DFT results

[DD-PBE0 on HSE06 geometries] 4H-SiC in P63mc, O on C's site next to Si on C's site, 4H polytype, charge +1, spin 1/2, on the hexagonal site of C and the quasi-cubic site of C, about Cs symmetry, nucleus: Si with 4 C at 1.88 to 1.89 Å, 2.94 Å from the atom with the most spin (remark: this charge is never the stable one): spin-up minus spin-down electron count in the atom's Voronoi cell = 0.027 electrons
[DD-PBE0 on HSE06 geometries] monoclinic HfO2, Sn atom occupying a Hf lattice site neighboring a Zr atom occupying a Hf lattice site (Sn_{Hf}–Zr_{Hf}), charge -1, spin 1/2, about C1 symmetry, nucleus: Hf with 7 O at 2.06 to 2.23 Å, 4.0 Å from the atom with the most spin (remark: this charge is never the stable one): spin-up minus spin-down electron count in the atom's Voronoi cell = 0.008 electrons